First-principles data

Crystal & Symmetry & Case & Method & Remark & Result \\
\hline
SnSeTe & C2/m & (110) surface, 11.4 Å film & r²SCAN & - & density of states within about 0.2 eV of the Fermi level 0.309 states/eV per atom \\
α-SnO & - & $\mathrm{Br_{O}}$ defect, 1 in every 16 substituted & HSE & doubtful: it includes the strain energy of another functional's geometry & substitution energy 3.7 eV \\